Within WC, the (11-20) surface plane of Ga₂AlP₃ in P3m1 (slab thickness = 3.9 Å) is found to have an ionization potential (IP) of 5.62 eV.
Within HSEsol, a neutral Tl vacancy defect (next to 3 P and 1 Sb) in Tl₃Al₃P₃SbAs₂ in P31m (simulation box of 36 atoms) is found to have a calculated largest gap near EF of 0.313 eV, a calculated electronic gap between occupied and empty levels of 0.194 eV, a net magnetic moment of the simulation cell (spin only) of 2.998 Bohr magnetons and a largest atomic spin magnetic moment of 0.319 Bohr magnetons.
A two-dimensional (2D) nanosheet of portlandite CaH₂O₂ (thickness of 2 layers) was studied in r2SCAN+D3(BJ), where its vertical height h between the lowest and highest atoms equals 9.001 Å and its mean interlayer distance equals 4.780 Å.
The (010) surface plane of InGa₄As₃Sb₂ in Imm2 (slab thickness = 6.4 Å) was studied in PET-OMat-S (machine-learned potential), where its specific surface energy equals 0.48 J/m2.
Within DFT-PBE, hexagonal Ta5Si3 in P63/mcm is found to have a density of states within about 0.4 eV of the Fermi energy of 0.629 states/eV per atom.
Rh in Fm-3m was studied in DFT-PBEsol, where its density of states within about 0.2 eV of the Fermi energy equals 1.263 states/eV per atom and its average Fermi velocity equals 6.238 10⁵ m/s.
Within PET-OMAD-S (machine-learned potential), In₂NP in P3m1 is found to have a volume per atom of 20.2 A^3/atom.
Within DFT-PBEsol, NbSiC2 in P63mc is found to have a density of states within about 0.4 eV of the Fermi energy of 0.396 states/eV per atom.
PtNiGeSi in Pmn2₁ was studied in DFT-PBEsol, where its volume per atom equals 14.1 A^3/atom.
The (11-20) surface plane of CuInTe₂ in P3m1 (slab thickness = 4.4 Å) was studied in DFT-HSE06, where its EA equals 3.59 eV.
Within DFT-PBEsol, the (10-10) surface plane of ZrN in P6₃/mmc (slab thickness = 8.2 Å) is found to have a mean nearest-neighbour distance of 2.232 Å, a z_max − z_min of the slab's atomic positions of 6.707 Å and a shortest interatomic distance of 2.170 Å.
Within revPBE, the (111) surface plane of awaruite (Ni₃Fe) (slab thickness = 4.1 Å) is found to have a total magnetic moment per atom of 1.18 μB per atom.
A Te atom occupying a Sb lattice site (next to 1 Al and 3 In) in InGa₂Al₂Sb₅ in Cm (1 out of 15) was studied in DFT-PBE, where its lattice parameter along the a axis equals 7.792 Å, its cell length b equals 4.483 Å, its lattice constant c equals 18.35 Å, its average bond length at the dopant site (4 nearest neighbors) equals 2.880 Å and its relative change in mean atomic volume equals 0.964 %.
Within DFT-PBEsol, InGaMgO₄ in R3m is found to have a lattice parameter along the a axis of 3.344 Å, a lattice constant c of 25.30 Å, a crystallographic density Dx of 5.549 g/cc, a mean nearest-neighbour distance of 1.987 Å and a shortest interatomic distance of 1.928 Å.
A neutral Te-on-In antisite in AgInTe2 in I-42d (32-atom cell) was studied in AM05 (remark: doubtful), where its net magnetic moment of the simulation cell (spin only) equals 0.170 Bohr magnetons and its largest atomic spin magnetic moment equals 0.064 Bohr magnetons.
Within PET-MAD-S 1.6+D3(BJ) (machine-learned potential), Sc₄InGa₂AlN₈ in Cm is found to have a heat of formation of -1.38 eV atom⁻¹.